Within PBEsol, VNbGe₄ (space group C2/m) is found to have a lowest optical phonon frequency at Γ (imaginary shown as negative) of 130.7 cm^-1.
Sc₂CrN₃ (space group I4/mmm) was studied in r2SCAN (remark: not the ground state), where its lowest optical phonon frequency at Γ (imaginary shown as negative) equals 117.8 cm^-1.
Within HSE06, Cu₂TiAs₂ (space group P-3m1) is found to have a formation energy from the elements of -0.43 eV/atom.
2H-GaAs (+6.75% shear deformation between [0001] and [11-20]) was studied in LDA, where its E_strained − E_unstrained equals 11.11 meV/atom and its τ_shear equals 2.346 GPa.
Within r2SCAN, Ti2Ge5C7 (space group R3m) (+2.4% biaxial strain in the (0001) plane) is found to have a lowest optical phonon frequency at Γ (imaginary shown as negative) of 61.42 cm^-1, a ⟨ε∞⟩ of 10.14 and an isotropically averaged refractive index n(λ → ∞) of 3.185.
InSiO₃ (space group P-31m) was studied in LDA, where its bulk modulus B0 equals 133 GPa.
Within HSE06, Ba₄Ge₃O₁₀ (space group I4/mmm) (+1.5% strain along [110], no Poisson relaxation) (remark: without LO-TO splitting) is found to have a highest optical phonon frequency at Γ of 624 cm^-1.
Within rVV10, HfZrPt2Se4Te4 (space group Cm) is found to have an electronic DOS in a window of about ±0.4 eV centered on the Fermi energy of 0.263 states/eV per atom, an isotropic shear modulus μ (Hill approximation) of 23.47 GPa, a Young's modulus (Voigt–Reuss–Hill average) of 58.64 GPa, a Γ-point frequency of the computational cell's topmost phonon branch of 210.4 cm^-1, a HfPtSe₂Te₂–ZrPtSe₂Te₂ mixing energy (P3m1 endmembers as reference) of -0.079 meV/atom and a Poisson's ratio (Voigt–Reuss–Hill average) of 0.249.
Within DD-PBE0, AlSiS (space group R-3m) ((0001) plane strained biaxially by -0.75%) is found to have a calculated energy gap of 1.44 eV.
Na2HOCl (space group P4mm) was studied in rVV10, where its formation energy from the elements equals -1.66 eV/atom.
Within HSE06, PbSiO₃ (space group Pm-3m) ((001) plane strained biaxially by -4.5%) is found to have a calculated smallest valence-to-conduction band gap at the same k-point of 3.426 eV.
Within PBEsol, ReO3-type WO₃ is found to have a lowest optical phonon frequency at Γ (imaginary shown as negative) of -249.4 cm^-1.
Within DD-RSH-CAM, CsCaSbCl6 (space group P312) is found to have a calculated smallest valence-to-conduction band gap at the same k-point of 6.111 eV.
HgSn₃Te₃Se (space group Amm2) was studied in r2SCAN, where its lowest optical phonon frequency at Γ (imaginary shown as negative) equals 31.95 cm^-1.
HfSe5 (space group Cmcm) was studied in PET-OMAD-S+D3(BJ) (machine-learned potential), where its volume equals 23.3 Å3/atom.
Within r2SCAN, Au₂Pd₂SnSb (space group I4mm) is found to have a volume of 19.2 Å3/atom.